First-principles data

At the r2SCAN+rVV10//rev-vdW-DF2 level, Al(CH3)2ClF(ads) → Al(CH3)2F(ads) + Cl(ads) on Al-terminated Al3Ti(110) (remark: this method puts whole depositions too far uphill) shows a reaction energy (each species adsorbed separately) of 0.05 eV.

According to RPBE//rev-vdW-DF2, the reaction MoCl5* → MoCl4* + Cl* on Si-terminated Mo3Si(110) (remark: this method puts whole depositions too far uphill) has a reaction energy (each species adsorbed separately) of -0.31 eV.

At the rev-vdW-DF2//r2SCAN+rVV10 level, the reaction C5H7O2* + H2 → Hacac + H* at a full inhibitor layer of acetylacetone (enol) (bound by Hacac + OH* → C5H7O2* + H2O; 2.8 per nm²) on Cu2O(100) with 5.6 bridging OH per nm² (a model of copper's native oxide) (1.43 nm² cell) (remark: r2SCAN+rVV10 missed its lab check on layers' densities and losses) shows a reaction energy (from the separated reactants to the adsorbed products) of -0.13 eV, a reaction energy (from the separated reactants to the separated products) of 0.35 eV and a desorption energy of the gaseous product of 0.48 eV.

According to RPBE//rev-vdW-DF2, surface decomposition of AlH2Cl* to AlH2* + Cl* on the Al termination of θ-CuAl2(001) (remark: this method puts whole depositions too far uphill) has a reaction energy (each species adsorbed separately) of 0.02 eV.

According to r2SCAN+rVV10//rev-vdW-DF2, ring ligand detachment from adsorbed Ni(cyclo[C(CHCH3)CHCHCHCH]) to form Ni* and cyclo[C(CHCH3)CHCHCHCH]* on the mixed Al–Ni termination of NiAl(110) (remark: this method puts whole depositions too far uphill) has a reaction energy (each species adsorbed separately) of 1.09 eV.

At the rev-vdW-DF2//r2SCAN+rVV10 level, the reaction OH* + EtSH → SEt* + H2O (surface group's replacement) on hydroxylated monoclinic ZrO2(-111), with 4.5 bridging OH per nm² (1.33 nm² cell) (remark: not checked against measurements; the product isn't quite the equation's) shows a reaction energy (from the separated reactants to the separated products) of -0.17 eV, a reaction energy (from the separated reactants to the adsorbed products, before desorption) of -1.14 eV and a desorption energy of the gaseous product of 0.97 eV.

At the optB88-vdW//r2SCAN+rVV10 level, the reaction O-H* + Hf(NMe2)4 → O-Hf(NMe2)3* + HNMe2 (Hf(NMe2)4 = tetrakis(dimethylamido)hafnium) at a full inhibitor layer of benzenethiol (bound by PhSH + OH* → C6H5S* + H2O; 4.2 per nm²), less one molecule per cell, on amorphous HfO2 with 6.7 OH per nm² (1.19 nm² cell) (remark: not checked against measurements; a surface atom is drawn up, over an unknown barrier; one patch of a glass that a learned potential made) shows a reaction energy (from the separated reactants to the adsorbed products) of -0.89 eV.

According to RPBE//rev-vdW-DF2, SiHCl(ads) → SiCl(ads) + H(ads) on the Co(0001) surface (remark: not checked against measurements) has a reaction energy (each species adsorbed separately) of -0.67 eV.

At the rev-vdW-DF2 level, *CH3CH(CH3)N + *O → *CH3C(CH3)N + *OH on Ni(111) (remark: not checked against measurements) shows a reaction energy (each species adsorbed separately) of 0.15 eV.

According to optB88-vdW//rev-vdW-DF2, the reaction SiH2F2* → SiHF2* + H* on Mo(321) (remark: not checked against measurements) has a reaction energy (each species adsorbed separately) of -0.80 eV.

According to rev-vdW-DF2, the decomposition of SiH4* into SiH3* and H* over Si-terminated C54 TiSi2(111) with CH3CH(CH3)O preadsorbed at 4.4 × 10¹⁴ cm⁻² (slab area 1.36 × 10⁻¹⁴ cm² per cell) (remark: not checked against measurements; the surface itself rearranges; the layer rearranges into a lower form than its reference; an adsorbed state may be short-lived; it may split as it lands; the layer has a lower arrangement that the search missed; the search may have missed a lower arrangement of the layer) has a reaction energy (each species adsorbed separately) of 0.03 eV.

At the RPBE//rev-vdW-DF2 level, the reaction CHC* → C2* + H* on Al-terminated γ-TiAl(110) (remark: not checked against measurements) shows a reaction energy (each species adsorbed separately) of 0.36 eV.